First-principles data

compound; space group; case; functional; remark; result
clean (101) face of TiO2 in the anatase structure; -; N atom (bonded to 2 C and Si) of intact adsorbed SiH3(NiPr2), adsorption density 0.86 nm⁻²; PBEsol ΔSCF on r2SCAN+rVV10 geometries; its lab check passed, but had no case like this; binding energy Eb of the nitrogen 1s level with respect to the vacuum level of the surface without adsorbates (calibrated to one measured line) 403.62 eV
amorphous In-Ga-Zn oxide (In:Ga:Zn = 4:1:1); -; "O atom (bonded to 2 In, 1 Ga and 1 Zn; 3.36 Å from the defect) at an O vacancy holding one H (charge +1; as H on metal; the missing O was bonded to 2 In, 1 Ga and 1 Zn; nearest metals Ga at 1.9 Å, In at 2.3 Å, Zn at 2.5 Å, In at 2.7 Å and In at 3.9 Å)"; DFT-r2SCAN; "not checked against measurements; a learned potential made the glass; without the cell's charged background, about 0.2 eV higher per unit of positive charge; with the core hole its sign may differ"; "initial-state contribution to the O 1s binding energy shift from the average over O atoms in the defect-free film 0.32 eV; initial-state O 1s core-level binding energy shift relative to the same atom in the defect-free structure 0.14 eV"
a Si dangling bond (backed by three Si) near the interface of SiO2 on Si(001); -; 0.7 Å into the Si from interface 2, total charge 0, reaction: Si-H + H2O → Si-OH + H2; DFT-HSE06; "one path at one site in one model; not checked against measurements"; "forward energy barrier 1.69 eV; reverse energy barrier 1.83 eV; EFS − EIS -0.13 eV"
atomic H on the stepped Ir(211) surface; -; 11 H* per cell, areal density 15.1 nm⁻², weakest-binding H at its minimum-energy site, other H* staying adsorbed; rev-vdW-DF2; -; "magnitude of the largest host-atom displacement from all H in the simulation cell 0.08 Å; energy cost of the host-lattice distortion caused by all H atoms in the cell together 0.23 eV"
wurtzite AlN; -; Mn replacing Al, charge -1, spin 5/2, about C3v symmetry, nucleus: N with 3 Al at 1.84 to 1.85 Å and 1 Mn at 2.06 Å, 2.06 Å from the atom with the most spin, mean of 3 alike; DFT-HSE06; -; site-projected net spin of p character (PAW sphere) 0.022 electrons
a-SiO2 capped with 2.1 trimethylsiloxy and 2.1 OH groups per nm²; -; "O atom (in C11H20O2; bonded to H and C; donating an H bond to O) of reacted 2,2,6,6-tetramethyl-3,5-heptanedione (enol) (turned into C12H23O2 (with CH3 from the slab, on Si)), adsorption density 0.69 nm⁻²"; r2SCAN ΔSCF on r2SCAN+rVV10 geometries; "its lab check passed, but had no case like this; one small patch, and a learned potential made the glass; the surface is metastable, as it has a lower form; other products may be lower"; "binding energy Eb of the oxygen 1s level with respect to the vacuum level of the surface without adsorbates (calibrated to one measured line) 537.41 eV; O 1s core-level shift with respect to the substrate line -0.18 eV; initial-state term of ΔEB(O 1s) relative to the substrate line -0.34 eV; final-state term of ΔEB(O 1s) relative to the substrate peak 0.16 eV"
aqueous Si-N scission with H2F3⁻ as the etching species (Si(CH2SiH3)(OH)2-NHSiH3 cluster for SiCN); -; microsolvated by 3 extra waters, 1 mol/L etchant, associative route; ωB97M-V/C-PCM//B3LYP-D4; "this method missed its lab check; in ωB97M-V/SMD it lies below a neighboring minimum, so is no barrier from that side"; ΔG of TS2 vs. separated reactants (Si–N cleavage, 25 °C) 10.3 kJ mol⁻¹
sixfold-coordinated site on GaF3(01-12); -; ligand transfer F* + SiCl2(CH3)2 → Cl* + SiFCl(CH3)2, which hands Cl to a top Ga atom (originally bonded to 6 F), cell area 2.01 nm²; r2SCAN+rVV10; "this method missed its lab check on barriers; a barrierless path may exist; a lower path may exist; the barrier may be largely the molecule's release from another site; the saddle may be that of another motion"; "activation energy from the adsorbed state 0.91 eV; apparent activation barrier relative to the separated reactants -0.20 eV; ETS − E_products(ads) 1.75 eV; max_(i<j) (Ej − Ei) along the reaction path, including desorption 1.27 eV"
alpha-Al2O3; R-3c; La on Al's site next to interstitial H, charge 0, spin 1/2, about C1 symmetry, nucleus: O with 3 Al at 1.86 to 1.92 Å, 1 H at 2.01 Å and 1 La at 2.49 Å, 2.01 Å from the atom with the most spin; r2SCAN on HSE06 geometries; "this charge is never the stable one; in a test radical the isotropic part was over 25% off the all-electron value"; "Fermi contact hyperfine coupling a_iso of ¹⁷O -54.9 MHz; uniaxial hyperfine constant b of the oxygen-17 nucleus (A∥ = a + 2b) -14.0 MHz"
freestanding (001)-oriented monoclinic Hf0.5Zr0.5O2 (P21/c) thin film with a thickness of 6 cation layers; -; Hf/Zr alternating planes, 2×1 cell, bare surfaces, 2 Y_Hf and 1 V_O per 53 Å² cell, dopants in the subsurface cation layer of the face whose vacuum level was lower before doping; r2SCAN+rVV10; not checked against measurements; "average effective coordination number of Y 5.85; mean Y–ligand bond length 2.234 Å; mean Bader charge qB of yttrium 2.22 e; d_min(Y–Y) 3.57 Å; closest Y-to-O-vacancy distance 2.00 Å; mean per-bond change in bond vector at large distances from the dopants 0.06 Å"
non-crystalline Ga-Zn oxide of metal composition Ga:Zn = 1:5; -; O atom (bonded to 1 Ga and 3 Zn at 1.90 to 2.18 Å), non-defective cell, melt-quench realization 7; r2SCAN with semicore states; "such values missed their lab check; a learned potential made the glass"; NQCC C_Q for ¹⁷O -4.06 MHz
non-crystalline In-Zn oxide of metal composition In:Zn = 1:1; -; "In atom (bonded to 6 O; 3.43 Å from the defect) at interstitial H (charge +1; as a hydroxyl; nearest metals In at 2.6 Å, Zn at 2.6 Å, In at 2.6 Å, In at 2.7 Å and In at 3.2 Å)"; DFT-r2SCAN; "not checked against measurements; a learned potential made the glass; without the cell's charged background, about 0.2 eV higher per unit of positive charge; with the core hole its sign may differ"; "initial-state contribution to the In 1s binding energy shift from the average over In atoms in the defect-free film 0.06 eV; initial-state In 1s core-level binding energy shift relative to the same atom in the defect-free structure 0.40 eV"